First-principles data

Within r2SCAN-L, cubic HfGe (No. 225) is found to have a DOS within ~0.4 eV of EF of 0.241 states/eV per atom.

A Ga_In[0] center (next to 1 N) in monoclinic In3Ga3N4As2 (No. 8) (36 atoms per supercell) was studied in DFT (PBEsol), where its DOS within ~0.4 eV of EF equals 0.084 states/eV per atom.

Within DFT-LDA, orthorhombic Ti3NbSi2 (No. 42) is found to have a DOS within ~0.4 eV of EF of 0.628 states/eV per atom.

A Hf_Zr center (7-fold site) in hexagonal Zr5Sb4 (No. 193) (10% Hf doping) was studied in vdW-DF, where its DOS within ~0.4 eV of EF equals 0.601 states/eV per atom.

A Li_Ag center in triclinic CaAu10Ag2 (No. 2) (on 1 of 4 sublattice sites) was studied in DFT (PBEsol) (remark: doubtful), where its DOS within ~0.4 eV of EF equals 0.265 states/eV per atom.

Within DFT (PBEsol), orthorhombic ZnGeAs2 (No. 40) is found to have a DOS within ~0.4 eV of EF of 0.120 states/eV per atom.

monoclinic HfNb2TiO8 (No. 5) was studied in vdW-DF-C09, where its DOS within ~0.4 eV of EF equals 0.549 states/eV per atom and its max. atomic spin moment ms equals 0.643 μ_B.

Within DFT-LDA, Zr6VSb2 (P-62m) is found to have a DOS within ~0.4 eV of EF of 0.869 states/eV per atom.

Within hybrid DFT (HSE06), Mg substituting for Zn (site 1 of 2) in SrZn3 (Pmmn) (8.33% Mg) is found to have a DOS within ~0.4 eV of EF of 0.424 states/eV per atom.

A Ta_W[0] center in tetragonal TaWRu6 (No. 123) (32 atoms per supercell) was studied in r2SCAN+SOC, where its DOS within ~0.4 eV of EF equals 1.000 states/eV per atom.

Within DFT (PBEsol), an Y_Nb center in A15 Nb3Ge (on 1 of 24 sublattice sites) (remark: doubtful: the average over energy may be far from the value at the Fermi level itself, and can even change the other way) is found to have a DOS within ~0.4 eV of EF of 1.056 states/eV per atom.

Within r2SCAN+rVV10, Co substituting for Ni (site 1 of 2) in Hf2TiPd2Ni2Sb4 (P1) (1 in 6) is found to have a DOS within ~0.4 eV of EF of 0.358 states/eV per atom.